| compound | method | remark | result |
|---|---|---|---|
| gaseous [Mo(OEt)4]2 | PBE0-D3(BJ) | a ground state's spin is unsure | energy of the broken-symmetry singlet relative to the quintet -11.2 kJ/mol |
| gaseous OsO | r2SCAN-D4//PBE0-D3(BJ) | spin-orbit coupling is treated only roughly; a ground state's spin is unsure | energy of the broken-symmetry singlet relative to the quintet 8.9 kJ/mol; ΔET–Q (E_triplet − E_quintet) 11.8 kJ mol⁻¹ |